HSE06 on r²SCAN geometries run on low-density amorphous InGaZnO₄ (5.24 g/cm³), In atom (bonded to 5 O at 2.01 to 2.51 Å), defect-free, quenched sample 6 (remark: such values missed their lab check, which had only other elements; a learned potential made the glass) finished: C_Q (e²qQ/h) of ¹¹⁵In = 298 MHz
HSE06 on r²SCAN geometries run on amorphous In-Ga-Zn oxide (In:Ga:Zn = 5:1:3), In atom (bonded to 6 O; 3.17 Å from the defect) at an O vacancy holding two H (charge +2; as one H on metal and a hydroxyl; the missing O was bonded to 2 In and 1 Zn; nearest metals In at 2.0 Å, In at 2.1 Å, Zn at 2.3 Å, In at 3.2 Å and Zn at 3.3 Å) (remark: such values missed their lab check, which had only other elements; a learned potential made the glass) finished: C_Q (e²qQ/h) of ¹¹⁵In = 106 MHz
HSE06 on r²SCAN geometries run on amorphous indium gallium zinc oxide with an atomic ratio of In:Ga:Zn = 3:1:2, In atom (bonded to 5 O and 1 H; to 6 O without the defect; 2.29 Å from the defect) at an O vacancy holding two H (charge +2; as one H on metal and a hydroxyl; the missing O was bonded to 2 In and 1 Ga; nearest metals In at 2.1 Å, In at 2.4 Å, Ga at 2.4 Å, Ga at 3.2 Å and Zn at 3.5 Å) (remark: such values missed their lab check, which had only other elements; a learned potential made the glass) finished: C_Q (e²qQ/h) of ¹¹⁵In = -232 MHz
LAK on r²SCAN geometries run on amorphous In2O3, In atom (bonded to 5 O at 2.02 to 2.19 Å), defect-free, quenched sample 4 (remark: such values missed their lab check, which had only other elements; a learned potential made the glass; the sign means little, as η is near 1) finished: C_Q (e²qQ/h) of ¹¹⁵In = -185 MHz
LAK on r²SCAN geometries run on amorphous In-Ga-Zn oxide (In:Ga:Zn = 2:1:1), In atom (bonded to 6 O at 2.09 to 2.26 Å), defect-free, quenched sample 3 (remark: such values missed their lab check, which had only other elements; a learned potential made the glass) finished: C_Q (e²qQ/h) of ¹¹⁵In = 144 MHz
HSE06 on r²SCAN geometries run on amorphous indium gallium zinc oxide with an atomic ratio of In:Ga:Zn = 4:2:3, In atom (bonded to 5 O; 3.91 Å from the defect) at an O vacancy (charge +2; the missing O was bonded to 2 In, 1 Ga and 1 Zn; nearest metals Zn at 2.0 Å, In at 2.3 Å, In at 2.4 Å, Ga at 2.5 Å and Ga at 2.7 Å) (remark: such values missed their lab check, which had only other elements; a learned potential made the glass) finished: C_Q (e²qQ/h) of ¹¹⁵In = -206 MHz
HSE06 on r²SCAN geometries run on a-InZnO (In:Zn = 2:1), In atom (bonded to 6 O at 2.07 to 2.38 Å), defect-free, quenched sample 2 (remark: such values missed their lab check, which had only other elements; a learned potential made the glass) finished: C_Q (e²qQ/h) of ¹¹⁵In = 149 MHz